crystal & system & method & remark & transition-state energy relative to the separated reactants [eV] \\
\hline
a-SiO2 with an OH site density of 4.1 sites/nm² & reaction SiMe(NMe2)3 → SiC7H21N3(H)* (in which the surface's O-H bond parts, with what it took from the surface in brackets; SiMe(NMe2)3 = tris(dimethylamino)(methyl)silane), 1.45 nm² supercell & rev-vdW-DF2//r2SCAN+rVV10 & r2SCAN+rVV10 missed its lab check on barriers; one patch of a glass that a learned potential made; the reference surface relaxed to a lower form; the slab has a lower form & -0.93 \\